First-principles data

Within r2SCAN, Cu_Ru at the (0001) I1 stacking fault in hexagonal Ru (ruthenium metal) [#194] (remark: not checked against measurements; the reference site may not be converged) is found to have an E_seg at the site nearest the fault plane, negative for binding of -0.255 eV.
Within r2SCAN, Mn substituting for Ta at the (112) coherent twin boundary in cubic Ta (tantalum metal) [#229] (after sliding sideways from the ideal structure) (remark: not checked against measurements; the reference site may not be converged) is found to have an E_seg at the site nearest the fault plane, negative for binding of -0.063 eV.
Pd substituting for Ru at the (110) antiphase boundary in cubic RuAl (ruthenium monoaluminide) [#221] (with a shift of 1/2[1-11], after sliding sideways from the ideal structure) was studied in r2SCAN (remark: not checked against measurements), where its E_seg at the site nearest the fault plane, negative for binding equals 0.641 eV and its segregation energy at the lowest-energy site near the fault (negative = bound) equals -0.027 eV.
Interstitial Li at the (4,1) stacking fault on the (0001) plane of hexagonal SiC (carborundum) [#186] (4H polytype, Zhdanov numbers counted towards the Si face, charge +1) was studied in PBEsol on rescaled r²SCAN geometries (VASP) (remark: not checked against measurements; uncertain by about 0.005 eV from the potential step across the fault), where its ΔE_seg (most stable site in or adjacent to the polar fault vs. the side where the guest is lower in energy, < 0 if bound) equals 0.009 eV.
Within r2SCAN, Mn on Ga's site at the I1 stacking fault on (0001) in GaN [P63mc] (charge -1) (remark: not checked against measurements) is found to have a dopant segregation energy at the site closest to the fault plane, taken from the side of the polar fault with the lower dopant energy, negative values meaning segregation is favored of 0.058 eV and a minimum segregation energy over sites near the planar fault, for the side of the polar fault on which the defect has the lower energy, negative if bound to the fault of -0.003 eV.
Within RPBE on rescaled r²SCAN geometries (VASP), C interstitial at the (111) intrinsic stacking fault in cubic Ag (elemental silver) [#225] (remark: not checked against measurements) is found to have a minimum segregation energy over the fault sites (E_seg < 0 when bound) of -0.139 eV.
Within PBEsol on r²SCAN geometries, Ca substituting for W at the (112) coherent twin boundary in cubic W (wolfram) [#229] (remark: not checked against measurements; the reference site may not be converged) is found to have an E_seg at the site nearest the fault plane, negative for binding of -0.085 eV and a segregation energy at the lowest-energy site near the fault (negative = bound) of -0.214 eV.
Within r2SCAN, N on Si's site at the stacking fault on (001) in TiSi2 [Fddd] (with a shift of 1/4[110], axes b < a < c) (remark: not checked against measurements; the reference site may not be converged; a lower structure may be missing) is found to have an E_seg at the site nearest the fault plane, negative for binding of -0.166 eV.
Zirconium on an indium site at an I2-type (0001) stacking fault in hexagonal InN (indium(III) nitride) [#186] (charge +1) was studied in r2SCAN (remark: not checked against measurements), where its dopant segregation energy at the site closest to the fault plane, taken from the side of the polar fault with the lower dopant energy, negative values meaning segregation is favored equals 0.173 eV and its minimum segregation energy over sites near the planar fault, for the side of the polar fault on which the defect has the lower energy, negative if bound to the fault equals 0.003 eV.
Ti in place of one Si atom 2.7 Å below the Si-terminated IrSi(011) surface (axes b < a < c) was studied in r²SCAN+rVV10 on rescaled rev-vdW-DF2 geometries (remark: the same calculation in rev-vdW-DF2 missed its lab check on pure metals; reference state: a whole plane shifted sideways, so it may depend on the slab's size), where its solute segregation energy (zero at the corresponding site 4.5 Å deep, negative where this site is more stable) equals -0.47 eV.
Within r2SCAN, Fe_Cu at the (111) intrinsic stacking fault in cubic Cu (copper) [#225] (remark: not checked against measurements; an electronic state is unsure) is found to have an E_seg at the site nearest the fault plane, negative for binding of 0.033 eV and a segregation energy at the lowest-energy site near the fault (negative = bound) of -0.004 eV.
Within r2SCAN, Co on Al's site at the antiphase boundary on (111) in Al3Sc [Pm-3m] (with a shift of 1/2[1-10]) (remark: not checked against measurements) is found to have an E_seg at the site nearest the fault plane, negative for binding of 0.153 eV, a segregation energy at the lowest-energy site near the fault (negative = bound) of -0.070 eV and a change in fault energy per 1% of sites, estimated for a dilute random solid solution of 6.2 mJ/m².
Ni on Ti's site at the top of the slip by 1/2[1-10] on (110) in TiN [Fm-3m] was studied in PBEsol on r²SCAN geometries (remark: not checked against measurements; the reference site may not be converged; the guest's magnetic state differs between sites), where its E_seg at the site nearest the fault plane, negative for binding equals -1.120 eV.
Ge substituting for As at the (110) antiphase boundary in cubic GaAs (gallium(III) arsenide) [#216] (after sliding sideways from the ideal structure, charge -1) was studied in r²SCAN (VASP) (remark: not checked against measurements), where its E_seg at the site nearest the fault plane, negative for binding equals -0.349 eV.
Ge substituting for As at the (111) coherent twin boundary in cubic BAs (boron monoarsenide) [#216] (a rotation twin, charge -1) was studied in r²SCAN (VASP) (remark: not checked against measurements; uncertain by about 0.005 eV from the potential step across the fault), where its dopant segregation energy at the site closest to the fault plane, taken from the side of the polar fault with the lower dopant energy, negative values meaning segregation is favored equals -0.013 eV.
Within RPBE on rescaled rev-vdW-DF2 geometries, a single Ta-for-Si substitution 3.0 Å under the mixed Co–Si termination of CoSi(100) (remark: the same calculation in rev-vdW-DF2 missed its lab check on pure metals) is found to have a solute segregation energy (zero at the corresponding site 4.4 Å deep, negative where this site is more stable) of -0.08 eV.